DFT results

Crystal & Theory & Remark & Result & observed \\
\hline
monolayer WSSe (S side down) on PdTe2 & r²SCAN+rVV10 with HSE06 band edges & this method failed a lab check: a barrier's change between two contacts, against spectra & electron barrier 0.780 eV; hole barrier 1.15 eV & - \\
CaO(100) with a bcc W(100) overlayer & r²SCAN+rVV10 with HSE06 band edges & this method failed a lab check: a barrier's change between two metals on one substrate & electron barrier 1.09 eV; hole barrier 4.22 eV & - \\
BeS(100) with a LaSe(100) overlayer & r²SCAN+rVV10 with HSE06 band edges & this method failed a lab check: a barrier's change between two metals on one substrate & electron barrier 0.784 eV; hole barrier 3.29 eV & - \\
NiGe on AlSb(110) & r²SCAN with HSE06 band edges & this method failed a lab check: a barrier's change between two contacts on one III–V crystal; this method failed a lab check: a barrier's change between two nitrides or other such compounds on Si or Ge & electron barrier 0.838 eV; hole barrier 0.733 eV & - \\
Ag$_2$BaGeS$_4$(100) with an Ag(111) overlayer & r²SCAN+rVV10 with HSE06 band edges & this method failed a lab check: a barrier's change between two metals on one substrate & electron barrier 1.05 eV; hole barrier 0.577 eV & - \\
Li$_2$Te(110) with a δ-NbN(100) overlayer & r²SCAN+rVV10 with HSE06 band edges & this method failed a lab check: a barrier's change between two metals on one substrate & electron barrier 1.23 eV; hole barrier 1.69 eV & - \\
monolayer PtSe2 on NbC(100) & r²SCAN+rVV10 with HSE06 band edges & this method failed a lab check: a barrier's change between two contacts, against spectra & electron barrier 0.549 eV; hole barrier 1.19 eV & - \\
I4/mmm SrGa4(101) on R3m MoS2(0001) & r²SCAN+rVV10 with HSE06 band edges & this method failed a lab check: a barrier's change between two metals on one substrate & electron barrier 0.360 eV; hole barrier 1.05 eV & - \\
Bi(0001) on ZrO2-ended BaZrO3(001) (cubic perovskite structure) & r²SCAN+rVV10 with HSE06 band edges & - & electron barrier 2.65 eV & - \\
LaSi in contact with AlSb(110) & r²SCAN with HSE06 band edges & this method failed a lab check: a barrier's change between two contacts on one III–V crystal; this method failed a lab check: a barrier's change between two nitrides or other such compounds on Si or Ge & electron barrier 0.669 eV; hole barrier 0.902 eV & - \\
Sr$_3$P$_2$O$_8$(0001) with a VIr$_3$(111) overlayer & r²SCAN+rVV10 with HSE06 band edges & this method failed a lab check: a barrier's change between two metals on one substrate & electron barrier 3.65 eV; hole barrier 3.88 eV & - \\
Al$_2$SiO$_5$(101) (andalusite type) covered by Ru(0001) & r²SCAN+rVV10 with HSE06 band edges & - & electron barrier 2.91 eV & - \\
Cmcm FeAl6(001) on Pnma LaScO3(001) & r²SCAN+rVV10 with HSE06 band edges & this method failed a lab check: a barrier's change between two metals on one substrate & electron barrier 1.73 eV; hole barrier 4.11 eV & - \\
ferroelectric orthorhombic HfO$_2$(110) with a 1T'-MoTe$_2$(001) overlayer & r²SCAN+rVV10 with HSE06 band edges & this method failed a lab check: a barrier's change between two metals on one substrate & electron barrier 3.72 eV; hole barrier 2.32 eV & - \\
film of Pt(111) on BaSnF6(11-20) & r²SCAN+rVV10 with HSE06 band edges & this method failed a lab check: a barrier's change between two metals on one substrate & electron barrier 2.03 eV; hole barrier 5.72 eV & - \\
Bi$_2$O$_2$S(021) with a Pt(110) overlayer & r²SCAN+rVV10 with HSE06 band edges & this method failed a lab check: a barrier's change between two metals on one substrate & electron barrier 0.115 eV; hole barrier 1.22 eV & - \\
Rh(001) on LaPO4(010) (monazite structure) & r²SCAN+rVV10 with HSE06 band edges & - & electron barrier 4.06 eV & - \\
P-3m1 Zr5Te6(10-11) on F-43m ZnTe(110) & r²SCAN+rVV10 with HSE06 band edges & this method failed a lab check: a barrier's change between two metals on one substrate & electron barrier 0.652 eV; hole barrier 1.38 eV & - \\
BaWO$_4$(001) with a FeB(001) overlayer & r²SCAN+rVV10 with HSE06 band edges & this method failed a lab check: a barrier's change between two metals on one substrate & electron barrier 1.83 eV; hole barrier 4.38 eV & - \\
SnO(001) with a NbB$_2$(0001) overlayer & r²SCAN+rVV10 with HSE06 band edges & this method failed a lab check: a barrier's change between two metals on one substrate & electron barrier 0.0604 eV; hole barrier 0.182 eV & - \\
ZrO$_2$(−111) (baddeleyite structure) covered by Ir(111) & r²SCAN+rVV10 with HSE06 band edges & - & electron barrier 2.15 eV & - \\
Pb(111)/PdS$_2$ monolayer junction & r²SCAN+rVV10 with HSE06 band edges & this method failed a lab check: a barrier's change between two contacts, against spectra & electron barrier 0.445 eV; hole barrier 1.79 eV & - \\
KNbO$_3$(010) with a Ti$_2$InN(0001) overlayer & r²SCAN+rVV10 with HSE06 band edges & this method failed a lab check: a barrier's change between two metals on one substrate & electron barrier -0.149 eV; hole barrier 3.44 eV & - \\
cubic C(100) with a Pd(100) overlayer & r²SCAN+rVV10 with HSE06 band edges & this method failed a lab check: a barrier's change between two metals on one substrate & electron barrier 4.27 eV; hole barrier 1.03 eV & Pd on C (diamond): Schottky barrier for holes -0.27 eV (hydrogen-terminated surface) \\